First-principles data

At the ωB97X-D3(BJ) level, the gas-phase ligand exchange AlH(CH3CH(CH3)O)(CH3) + AlH3 → AlH2(CH3CH(CH3)O) + AlH2(CH3) shows an entropy change of the reaction at 298 K and 1 bar of 22.0 J/(mol K) and a zero-point energy difference (products minus reactants) of 1.6 kJ mol⁻¹.
According to ωB97X-D3(BJ), the gas-phase protolysis SiI3CH3 + HI → SiI4 + CH4 has an entropy change of the reaction at 298 K and 1 bar of -22.5 J/(mol K) and a zero-point energy difference (products minus reactants) of 8.0 kJ mol⁻¹.
At the ωB97X-D3(BJ) level, the gas-phase reaction W(CH3)5F + HF → W(CH3)4F2 + CH4 shows an entropy change of the reaction at 298 K and 1 bar of -7.7 J/(mol K) and a zero-point energy difference (products minus reactants) of 4.8 kJ mol⁻¹.
At the ωB97X-D3(BJ) level, the gas-phase reaction MoCl2F3 + HF → MoClF4 + HCl shows an entropy change of the reaction at 298 K and 1 bar of -2.3 J/(mol K) and a zero-point energy difference (products minus reactants) of -4.3 kJ mol⁻¹.
According to ωB97X-D3(BJ), the gas-phase reaction of Ir(hfac)(CO)2 with HI giving IrI(CO)2 and hexafluoroacetylacetone (enol form) (Hhfac: hexafluoroacetylacetone (enol), hfac: hexafluoroacetylacetonate) has an entropy change of the reaction at 298 K and 1 bar of 60.4 J/(mol K) and a zero-point energy difference (products minus reactants) of 11.8 kJ mol⁻¹.
At the ωB97X-D3(BJ) level, the gas-phase ligand exchange TaCp(CO)4 + AlCl3 → TaCl(CO)4 + AlCpCl2 shows an entropy change of the reaction at 298 K and 1 bar of 16.1 J/(mol K) and a zero-point energy difference (products minus reactants) of -0.9 kJ mol⁻¹.
At the ωB97X-D3(BJ) level, the gas-phase abstraction Rh(EtCp)(CO)2 + NH2 → Rh(cyclo[C(CHCH3)CHCHCHCH])(CO)2 + NH3 shows an entropy change of the reaction at 298 K and 1 bar of 7.9 J/(mol K) and a zero-point energy difference (products minus reactants) of 2.1 kJ mol⁻¹.
At the ωB97X-D3(BJ) level, the gas-phase protolysis MoCl4 + H2O2 → Mo(OOH)Cl3 + HCl shows an entropy change of the reaction at 298 K and 1 bar of -6.3 J/(mol K) and a zero-point energy difference (products minus reactants) of -8.4 kJ mol⁻¹.
At the ωB97X-D3(BJ) level, the gas-phase reaction WO(OH)3Cl + H2O → WO(OH)4 + HCl shows an entropy change of the reaction at 298 K and 1 bar of -2.6 J/(mol K) and a zero-point energy difference (products minus reactants) of -5.2 kJ mol⁻¹.
At the ωB97X-D3(BJ) level, the gas-phase reaction Hf(CH3O)3Cp + Si(NH2)4 → Hf(NHSi(NH2)3)(CH3O)2Cp + CH3OH (second reactant: a molecular model of an amino group; surface modeled: silicon nitride) (remark: the new group bends back onto the metal, which a surface may not allow) shows an entropy change of the reaction at 298 K and 1 bar of -38.7 J/(mol K).
According to ωB97X-D3(BJ), the gas-phase oxidative addition Mo(EtCp)2 + HCl → MoH(EtCp)2Cl has an entropy change of the reaction at 298 K and 1 bar of -169.5 J/(mol K) and a zero-point energy difference (products minus reactants) of 17.2 kJ mol⁻¹.
According to ωB97X-D3(BJ), the gas-phase abstraction Cu(P(CH3)3)Cp + OH → Cu(P(CH2)(CH3)2)Cp + H2O has an entropy change of the reaction at 298 K and 1 bar of 20.4 J/(mol K) and a zero-point energy difference (products minus reactants) of -3.5 kJ mol⁻¹.